According to HSE, SrCd2O3 (space group Immm) (on the lattice of SrZn2O3) has a calculated smallest direct gap of 2.698 eV.
At the HSE level, alpha-magnesium sulphate (at p = 2.5 GPa) shows a calculated smallest direct gap of 8.103 eV.
According to HSE, LiAgTa₂S₆ (lithium silver tantalum sulfide) (space group R3) has a calculated smallest direct gap of 1.710 eV.
According to HSE, CsGeO6I (space group P312) (on the lattice of RbGeO6I) has a calculated smallest direct gap of 4.888 eV.